| Crystal | Case | Method | Remark | Result |
|---|---|---|---|---|
| Si(110) under nitrided SiO2 | Si dangling bond (backed by three Si, a centre of the Pb family) near the interface, 1.0 Å into the Si from interface 2 | DFT (r2SCAN) | one site in one model; the same calculation in HSE06 failed its lab check | transition level above valence band of Si (0/-1) 0.67 eV |
| Si monovacancy near the interface between Si3N4 and Si(001) | 3.8 Å into the Si from interface 1 | TASK | one site in one model; one charge is only metastable; includes a wider rearrangement of the stack; the same calculation in HSE06 missed its lab check | transition level above valence band of Si (+2/+1) -0.19 eV |
| a Si dangling bond (backed by two Si and one O) near the interface of Al-doped HfO2/SiO2 on Si(001) | 0.5 Å into the Si from interface 4, the lower (001) face of Si against SiO2 | HISS | one site in one model; the same calculation in HSE06 failed its lab check | transition level above valence band of Si (+1/0) 0.39 eV |
| Si4O5N2 on Si(001) | Si dangling bond (backed by three Si, a model of the Pb1 centre) near the interface, 1.1 Å into the Si from interface 2 | hybrid DFT (HSE06) | one site in one model; this method failed its lab check | transition level above valence band of Si (+1/0) 0.13 eV; transition level above valence band of Si (0/-1) 1.13 eV |
| oxygen vacancy near the HfO2/Si(001) interface | 5.3 Å into the amorphous HfO2 from interface 1, the upper (001) face of Si against HfO2, at a site bonded to 3 Hf | DFT (r2SCAN) | one site in one model; one charge is only metastable; the glass itself may hold the carrier; the same calculation in HSE06 missed its lab check | transition level above valence band of Si (+1/0) 1.41 eV |
| V_O near an interface of Hf0.5Zr0.5O2/SiO2/Si(001) | 0.1 Å into the amorphous Hf0.5Zr0.5O2 from interface 3, the second interface of SiO2 with Hf0.5Zr0.5O2, at a site bonded to 1 Si + 1 Zr | HISS | one site in one model; a metastable level in HSE06; a lower structure may be missing; the same calculation in HSE06 missed its lab check | transition level above valence band of Si (+2/+1) 0.74 eV |